First-principles data

* Li2BeO2 [P21/c], neutral O vacancy, O-rich: DFT-r2SCAN formation enthalpy 7.38 eV
* Hg9Cd9Zn2Te4S16 [P2], V_Cd (q = 0), Cd-rich growth conditions: r2SCAN+rVV10 formation enthalpy 3.07 eV